{"compound": "Cu₂S₃SeSnZn", "space_group": "Cm", "method": "r²SCAN", "r2SCAN electron-phonon coupling constant λ at a doping of 0.1 holes per atom": 0.22, "logarithmic average frequency of the Eliashberg function α²F(ω) from r2SCAN with 0.1 doped holes per atom [meV]": 13.8, "r2SCAN superconducting transition temperature from anisotropic theory with 0.1 holes per atom [K]": 0.0, "r2SCAN-calculated critical temperature for superconductivity at a hole doping level of 0.1 per atom [K]": 0.0}
{"compound": "Au₃Ho₃Sb₄", "space_group": "I4̄3d", "method": "r²SCAN", "r2SCAN electron-phonon coupling constant λ at a doping of 0.1 holes per atom": 0.87, "logarithmic average frequency of the Eliashberg function α²F(ω) from r2SCAN with 0.1 doped holes per atom [meV]": 8.8, "r2SCAN superconducting transition temperature from anisotropic theory with 0.1 holes per atom [K]": 5.6, "r2SCAN-calculated critical temperature for superconductivity at a hole doping level of 0.1 per atom [K]": 5.5}
{"compound": "SbSiTe3", "space_group": "R-3", "method": "r²SCAN", "r2SCAN electron-phonon coupling constant λ at a doping of 0.1 holes per atom": 0.23, "logarithmic average frequency of the Eliashberg function α²F(ω) from r2SCAN with 0.1 doped holes per atom [meV]": 7.9, "r2SCAN superconducting transition temperature from anisotropic theory with 0.1 holes per atom [K]": 0.0, "r2SCAN-calculated critical temperature for superconductivity at a hole doping level of 0.1 per atom [K]": 0.0}
{"compound": "As₄BaMg₅", "space_group": "P3̄m1", "method": "r²SCAN", "r2SCAN electron-phonon coupling constant λ at a doping of 0.1 holes per atom": 0.30, "logarithmic average frequency of the Eliashberg function α²F(ω) from r2SCAN with 0.1 doped holes per atom [meV]": 13.7, "r2SCAN superconducting transition temperature from anisotropic theory with 0.1 holes per atom [K]": 0.0, "r2SCAN-calculated critical temperature for superconductivity at a hole doping level of 0.1 per atom [K]": 0.0}